Calculated properties

1. Si(100)-(2×1), with one H on each dimer atom, etch step Cl2(g) → Cl (held as an anion, near the surface but with no covalent bond to it) + Cl (on a further Si and a further Si), with the surface's Si-Si parted (the first reaction of Cl2 near the Si-Si back bond of (*Si)2SiCl2; once the site has reacted with 1 HCl), 1.18 nm² cell: r2SCAN+rVV10 (remark: this method missed its lab check on barriers; a lower path may exist; another bond may react more easily) activation barrier relative to the adsorbed state 0.39 eV, ΔE_TS (relative to the separated reactants) 0.11 eV, barrier height for the reverse reaction 1.49 eV, overall activation energy, taken as the largest climb from any state to a later one 0.39 eV
2. α-quartz SiO2(0001) with 9.7 geminal silanols per nm², etch step (*O)SiF3 + H2(g) → *OH + SiHF3(g) (H2 breaking the last Si-O back bond; once the site has reacted with 1 HF), 1.44 nm² cell: HSE06-D3(BJ)//r2SCAN+rVV10 with a CCSD(T) cluster correction (remark: r2SCAN+rVV10 missed its lab check on barriers) activation barrier relative to the adsorbed reactants 2.41 eV, ΔE_TS vs. isolated reactants 2.31 eV, ΔE‡_rev (adsorbed products → TS) 1.63 eV